First-principles data

We ran rigid-ion Morse (force field) on GeSi3O8 (P2/m) (+3% biaxial strain in the (001) plane) and found that its volume is 8.9 Å³ per atom. When tungsten oxide (WO3) (No. 221) (+2% equibiaxial strain in (001), other strain components zero) is calculated with AM05, the energy relative to the unstrained cell is 21.76 meV/atom and the mean in-plane stress, positive in tension is 12.39 GPa.